With PBEsol, we obtain for intermetallic CaZn (Cmcm, No. 63) a lowest principal resistivity ρ_min at 300 K (phonon scattering only) of 12.08 micro-ohm cm, a ratio of the largest to the smallest principal resistivity of 2.67, a phonon-limited electrical resistivity at 77 K from the Ziman formula of 3.60 micro-ohm cm, a phonon-limited temperature coefficient of resistivity α (300 K) of 0.35 % per K, a Drude scattering time τ at 300 K of 10.7 fs and a PBEsol plasma energy of 4.96 eV.
With PBEsol, we obtain for LiNiGe (P4/nmm) a lowest principal resistivity ρ_min at 300 K (phonon scattering only) of 13.92 micro-ohm cm, a ratio of the largest to the smallest principal resistivity of 10.25 and a 300 K nanowire resistivity for a square cross section 8 nm on a side of 22.5 micro-ohm cm.
With PBEsol, we obtain for magnesium titanium boride (Mg3Ti2B10) (P6/mmm, No. 191) a lowest principal resistivity ρ_min at 300 K (phonon scattering only) of 5.95 micro-ohm cm, a ratio of the largest to the smallest principal resistivity of 4.84, a phonon-limited electrical resistivity at 77 K from the Ziman formula of 0.13 micro-ohm cm, a phonon-limited temperature coefficient of resistivity α (300 K) of 0.637 % per K, a Drude scattering time τ at 300 K of 29.6 fs and a PBEsol plasma energy of 4.52 eV.
Calculations on BiAuBaLiAs (P4/nmm, No. 129) with r2SCAN yield a lowest principal resistivity ρ_min at 300 K (phonon scattering only) of 26.76 micro-ohm cm, a ratio of the largest to the smallest principal resistivity of 23.02, a phonon contribution to the resistivity at 77 K (Ziman formula, r2SCAN meta-GGA) of 9.09 micro-ohm cm, a r2SCAN relative temperature coefficient of the electron-phonon resistivity, d(ln ρ)/dT, at 300 K of 0.34 % per K, an electron transport lifetime τtr at 300 K (Drude model, r2SCAN) of 8.2 fs and an intraband plasma energy at the r2SCAN level of 3.90 eV.
Calculations on lanthanum rhenium iodide (La2Re2I) (P6_3/mmc, No. 194) with r2SCAN yield a lowest principal resistivity ρ_min at 300 K (phonon scattering only) of 58.73 micro-ohm cm.
With r2SCAN, we obtain for intermetallic LiNi4Sn5 (P-6m2, No. 187) a lowest principal resistivity ρ_min at 300 K (phonon scattering only) of 7.51 micro-ohm cm, a ratio of the largest to the smallest principal resistivity of 15.35, a phonon contribution to the resistivity at 77 K (Ziman formula, r2SCAN meta-GGA) of 1.97 micro-ohm cm, a r2SCAN relative temperature coefficient of the electron-phonon resistivity, d(ln ρ)/dT, at 300 K of 0.354 % per K, an electron transport lifetime τtr at 300 K (Drude model, r2SCAN) of 14.9 fs and an intraband plasma energy at the r2SCAN level of 5.49 eV.
With PBEsol, we obtain for intermetallic LiAl2 (I4/mmm, No. 139) a lowest principal resistivity ρ_min at 300 K (phonon scattering only) of 5.91 micro-ohm cm, a ratio of the largest to the smallest principal resistivity of 2.44, a phonon-limited electrical resistivity at 77 K from the Ziman formula of 0.77 micro-ohm cm, a phonon-limited temperature coefficient of resistivity α (300 K) of 0.39 % per K, a Drude scattering time τ at 300 K of 11.3 fs and a PBEsol plasma energy of 7.67 eV.
Calculations on intermetallic Na3Tl2 (R-3m, No. 166) with PBEsol yield a lowest principal resistivity ρ_min at 300 K (phonon scattering only) of 29.64 micro-ohm cm, a ratio of the largest to the smallest principal resistivity of 2.71, a phonon-limited electrical resistivity at 77 K from the Ziman formula of 8.99 micro-ohm cm, a phonon-limited temperature coefficient of resistivity α (300 K) of 0.34 % per K, a Drude scattering time τ at 300 K of 6.2 fs and a PBEsol plasma energy of 4.58 eV.
With PBEsol, we obtain for intermetallic LiPt2In4 (P4/mmm, No. 123) a lowest principal resistivity ρ_min at 300 K (phonon scattering only) of 7.10 micro-ohm cm, a ratio of the largest to the smallest principal resistivity of 1.05, a phonon-limited electrical resistivity at 77 K from the Ziman formula of 1.46 micro-ohm cm, a phonon-limited temperature coefficient of resistivity α (300 K) of 0.35 % per K, a Drude scattering time τ at 300 K of 12.3 fs and a PBEsol plasma energy of 7.44 eV.
Calculations on calcium ytterbium thallium hydride (Ca2YbTl2H2) (I4/mmm, No. 139) with PBEsol yield a lowest principal resistivity ρ_min at 300 K (phonon scattering only) of 15.29 micro-ohm cm, a ratio of the largest to the smallest principal resistivity of 3.56, a phonon-limited electrical resistivity at 77 K from the Ziman formula of 4.57 micro-ohm cm, a phonon-limited temperature coefficient of resistivity α (300 K) of 0.35 % per K, a Drude scattering time τ at 300 K of 13.1 fs and a PBEsol plasma energy of 4.31 eV.
With PBEsol, we obtain for potassium actinium niobium oxide (K2AcNb3O9) (P4/mmm, No. 123) a lowest principal resistivity ρ_min at 300 K (phonon scattering only) of 22.15 micro-ohm cm, a ratio of the largest to the smallest principal resistivity of 3.45, a phonon-limited electrical resistivity at 77 K from the Ziman formula of 2.34 micro-ohm cm, a phonon-limited temperature coefficient of resistivity α (300 K) of 0.448 % per K, a Drude scattering time τ at 300 K of 15.1 fs and a PBEsol plasma energy of 3.35 eV.
With r2SCAN, we obtain for calcium nickel phosphide (CaNi2P2) (I4/mmm, No. 139) a lowest principal resistivity ρ_min at 300 K (phonon scattering only) of 9.62 micro-ohm cm, a ratio of the largest to the smallest principal resistivity of 1.91, a phonon contribution to the resistivity at 77 K (Ziman formula, r2SCAN meta-GGA) of 1.79 micro-ohm cm, a r2SCAN relative temperature coefficient of the electron-phonon resistivity, d(ln ρ)/dT, at 300 K of 0.38 % per K, an electron transport lifetime τtr at 300 K (Drude model, r2SCAN) of 15.7 fs and an intraband plasma energy at the r2SCAN level of 4.70 eV.
With PBEsol, we obtain for ZrCuSn (P63mc) a lowest principal resistivity ρ_min at 300 K (phonon scattering only) of 23.08 micro-ohm cm, a ratio of the largest to the smallest principal resistivity of 4.90, a phonon-limited electrical resistivity at 77 K from the Ziman formula of 8.62 micro-ohm cm, a phonon-limited temperature coefficient of resistivity α (300 K) of 0.35 % per K, a Drude scattering time τ at 300 K of 13.0 fs and a PBEsol plasma energy of 2.77 eV.
With PBEsol, we obtain for fluorite-type ScH2 a lowest principal resistivity ρ_min at 300 K (phonon scattering only) of 11.08 micro-ohm cm, a ratio of the largest to the smallest principal resistivity of 1.00, a phonon-limited electrical resistivity at 77 K from the Ziman formula of 0.78 micro-ohm cm, a phonon-limited temperature coefficient of resistivity α (300 K) of 0.456 % per K, a Drude scattering time τ at 300 K of 19.3 fs and a PBEsol plasma energy of 4.79 eV.
Calculations on calcium zirconium nitride (CaZr2N3) (Immm, No. 71) with PBEsol yield a lowest principal resistivity ρ_min at 300 K (phonon scattering only) of 21.91 micro-ohm cm, a ratio of the largest to the smallest principal resistivity of 1.11, a phonon-limited electrical resistivity at 77 K from the Ziman formula of 1.49 micro-ohm cm, a phonon-limited temperature coefficient of resistivity α (300 K) of 0.46 % per K, a Drude scattering time τ at 300 K of 8.5 fs and a PBEsol plasma energy of 5.04 eV.
Calculations on Sc6N2H7 (P-31m, No. 162) with r2SCAN yield a lowest principal resistivity ρ_min at 300 K (phonon scattering only) of 37.70 micro-ohm cm, a ratio of the largest to the smallest principal resistivity of 1.50, a phonon contribution to the resistivity at 77 K (Ziman formula, r2SCAN meta-GGA) of 3.44 micro-ohm cm, a r2SCAN relative temperature coefficient of the electron-phonon resistivity, d(ln ρ)/dT, at 300 K of 0.47 % per K, an electron transport lifetime τtr at 300 K (Drude model, r2SCAN) of 19.2 fs and an intraband plasma energy at the r2SCAN level of 2.29 eV.
With PBEsol, we obtain for intermetallic Na2MgIn3 (P4/mmm, No. 123) a lowest principal resistivity ρ_min at 300 K (phonon scattering only) of 8.28 micro-ohm cm, a ratio of the largest to the smallest principal resistivity of 2.68, a phonon-limited electrical resistivity at 77 K from the Ziman formula of 2.30 micro-ohm cm, a phonon-limited temperature coefficient of resistivity α (300 K) of 0.34 % per K, a Drude scattering time τ at 300 K of 8.2 fs and a PBEsol plasma energy of 7.53 eV.
With PBEsol, we obtain for ThPdGa2 (Cmcm) a lowest principal resistivity ρ_min at 300 K (phonon scattering only) of 20.85 micro-ohm cm, a ratio of the largest to the smallest principal resistivity of 1.20, a phonon-limited electrical resistivity at 77 K from the Ziman formula of 4.25 micro-ohm cm, a phonon-limited temperature coefficient of resistivity α (300 K) of 0.35 % per K, a Drude scattering time τ at 300 K of 22.4 fs and a PBEsol plasma energy of 3.10 eV.
With PBEsol, we obtain for anti-CdI2-type Ta2C a lowest principal resistivity ρ_min at 300 K (phonon scattering only) of 12.94 micro-ohm cm, a ratio of the largest to the smallest principal resistivity of 1.23 and a 300 K nanowire resistivity for a square cross section 8 nm on a side of 40.7 micro-ohm cm.
Calculations on TiCuSiAs (P4/nmm) with PBEsol yield a lowest principal resistivity ρ_min at 300 K (phonon scattering only) of 21.85 micro-ohm cm, a ratio of the largest to the smallest principal resistivity of 2.64, a phonon-limited electrical resistivity at 77 K from the Ziman formula of 2.51 micro-ohm cm, a phonon-limited temperature coefficient of resistivity α (300 K) of 0.41 % per K, a Drude scattering time τ at 300 K of 20.3 fs and a PBEsol plasma energy of 2.95 eV.
Calculations on intermetallic Pt2InBi (P-6m2, No. 187) with r2SCAN yield a lowest principal resistivity ρ_min at 300 K (phonon scattering only) of 9.34 micro-ohm cm, a ratio of the largest to the smallest principal resistivity of 2.56, a phonon contribution to the resistivity at 77 K (Ziman formula, r2SCAN meta-GGA) of 2.48 micro-ohm cm, a r2SCAN relative temperature coefficient of the electron-phonon resistivity, d(ln ρ)/dT, at 300 K of 0.34 % per K, an electron transport lifetime τtr at 300 K (Drude model, r2SCAN) of 10.6 fs and an intraband plasma energy at the r2SCAN level of 6.29 eV.
With r2SCAN, we obtain for praseodymium copper silicide (PrCu2Si2) (I4/mmm, No. 139) a lowest principal resistivity ρ_min at 300 K (phonon scattering only) of 9.68 micro-ohm cm, a ratio of the largest to the smallest principal resistivity of 1.07, a phonon contribution to the resistivity at 77 K (Ziman formula, r2SCAN meta-GGA) of 1.41 micro-ohm cm, a r2SCAN relative temperature coefficient of the electron-phonon resistivity, d(ln ρ)/dT, at 300 K of 0.38 % per K, an electron transport lifetime τtr at 300 K (Drude model, r2SCAN) of 17.5 fs and an intraband plasma energy at the r2SCAN level of 5.26 eV.
With PBEsol, we obtain for CsCu2Si (R-3m) a lowest principal resistivity ρ_min at 300 K (phonon scattering only) of 17.56 micro-ohm cm, a ratio of the largest to the smallest principal resistivity of 13.48, a phonon-limited electrical resistivity at 77 K from the Ziman formula of 5.15 micro-ohm cm, a phonon-limited temperature coefficient of resistivity α (300 K) of 0.35 % per K, a Drude scattering time τ at 300 K of 8.1 fs and a PBEsol plasma energy of 4.89 eV.
Calculations on intermetallic LiZn2Al (P-3m1, No. 164) with r2SCAN yield a lowest principal resistivity ρ_min at 300 K (phonon scattering only) of 6.92 micro-ohm cm, a ratio of the largest to the smallest principal resistivity of 1.85, a phonon contribution to the resistivity at 77 K (Ziman formula, r2SCAN meta-GGA) of 1.37 micro-ohm cm, a r2SCAN relative temperature coefficient of the electron-phonon resistivity, d(ln ρ)/dT, at 300 K of 0.37 % per K, an electron transport lifetime τtr at 300 K (Drude model, r2SCAN) of 9.9 fs and an intraband plasma energy at the r2SCAN level of 7.78 eV.